The (100) surface of Co2ZrGe2 (space group I4/mmm) (5.7 Å film) was studied in HSE06, where its density of states within about 0.2 eV of the Fermi level equals 0.541 states/eV per atom.